Sb2Ge3O9 (P63/m, no. 176) by rev-vdW-DF2 -> effective mass of electrons 1.01 m0